r2SCAN gives a Ga vacancy near the interface of Al2O3 on As-terminated In0.5Ga0.5As(001) (5.4 Å into the In0.5Ga0.5As from interface 1, the upper As-terminated (001) face of In0.5Ga0.5As against Al2O3, at a site bonded to 4 As) (remark: one site in one model; the defect moves or rebonds away from this site; not converged with the cell's size; the same calculation in HSE06 missed its lab check) a U_eff = E(q+1) + E(q−1) − 2E(q) at q = +1 of 1.07 eV, a U_eff = E(q+1) + E(q−1) − 2E(q) at q = 0 of -0.38 eV and a U_eff = E(q+1) + E(q−1) − 2E(q) at q = -1 of 0.08 eV.

r2SCAN gives interstitially incorporated O close to where the SiO2 film meets the 4H-SiC(1-100) substrate (d = 0.1 Å into a-SiO2 (interface 2), coordination 1 C + 2 Si for charge +2 and 2 Si for charge -2) (remark: one site in one model; the same calculation in HSE06 missed its lab check) a U_eff = E(q+1) + E(q−1) − 2E(q) at q = +1 of 0.84 eV.